We ran PBEsol on the tetragonal CaPd2As2(100) surface in I4/mmm, #139 (4.3 Å slab) and found that its mean density of states in a window of roughly ±0.2 eV centred on E_F is 0.433 states/eV per atom.
We ran r2SCAN on the (11-20) surface of ZrTiC2 in R-3m (8.0 Å film) and found that its mean density of states in a window of roughly ±0.2 eV centred on E_F is 0.349 states/eV per atom.
When the cubic Na2CdSi(110) surface in F-43m, #216 (12.3 Å slab) is calculated with LDA (remark: doubtful), the mean density of states in a window of roughly ±0.2 eV centred on E_F is 0.093 states/eV per atom.
When a (110) film of CoAl (about 10 Å thick, with Pt for the outermost Al) is calculated with PBE, the mean density of states in a window of roughly ±0.2 eV centred on E_F is 0.923 states/eV per atom, the spin polarization near E_F is -45.94 % and the largest local spin magnetic moment μ_spin is 1.423 μ_B.
When the (11-20) facet of hexagonal BaSi2 (barium disilicide) in P6/mmm, #191 (4.1 Å slab) is calculated with PBEsol, the mean density of states in a window of roughly ±0.2 eV centred on E_F is 0.476 states/eV per atom.
We ran LDA on the (001) facet of orthorhombic NiB (nickel monoboride) in Cmcm, #63 (8.9 Å slab) and found that its mean density of states in a window of roughly ±0.2 eV centred on E_F is 0.272 states/eV per atom.
When the rutile iridium oxide(100) surface (4.5 Å slab) is calculated with optB86b-vdW, the mean density of states in a window of roughly ±0.2 eV centred on E_F is 0.924 states/eV per atom.
When WMo2 in Fmmm is calculated with PBEsol, the mean density of states in a window of roughly ±0.2 eV centred on E_F is 0.569 states/eV per atom and the ⟨v_F⟩ is 7.372 10⁵ m/s.
We ran LDA on the tetragonal BaCr2As2(101) surface in I4/mmm, #139 (11.5 Å slab) (remark: not the ground state) and found that its mean density of states in a window of roughly ±0.2 eV centred on E_F is 0.751 states/eV per atom, its spin polarization near E_F is -15.14 % and its largest local spin magnetic moment μ_spin is 3.317 μ_B.
We ran WC on a (100) thin film of TiSi2 (titanium disilicide) (approx. thickness 7 Å, Zr instead of the outermost Ti) and found that its mean density of states in a window of roughly ±0.2 eV centred on E_F is 0.653 states/eV per atom.
When hexagonal NbReSi in P-62m, #189 is calculated with AM05, the mean density of states in a window of roughly ±0.2 eV centred on E_F is 0.706 states/eV per atom.
We ran r2SCAN on the D03-ordered triiron aluminide(110) surface (8.0 Å slab) and found that its mean density of states in a window of roughly ±0.2 eV centred on E_F is 0.736 states/eV per atom, its spin polarization near E_F is -49.62 % and its largest local spin magnetic moment μ_spin is 2.701 μ_B.
We ran r2SCAN+D3(BJ) on the (0001) surface of Cu3Sn in P63/mmc (8.6 Å film) and found that its mean density of states in a window of roughly ±0.2 eV centred on E_F is 0.270 states/eV per atom.
We ran PBEsol on the (100) surface of TaMoN2 in Imm2 (5.8 Å film) and found that its mean density of states in a window of roughly ±0.2 eV centred on E_F is 0.531 states/eV per atom.
When the orthorhombic Mo3Al(010) surface in Immm, #71 (6.6 Å slab) is calculated with LDA, the mean density of states in a window of roughly ±0.2 eV centred on E_F is 0.888 states/eV per atom.
When the tetragonal Ru2PtCoAl2(110) surface in P4mm, #99 (6.2 Å slab) is calculated with PBE, the mean density of states in a window of roughly ±0.2 eV centred on E_F is 1.003 states/eV per atom, the spin polarization near E_F is -3.46 % and the largest local spin magnetic moment μ_spin is 1.460 μ_B.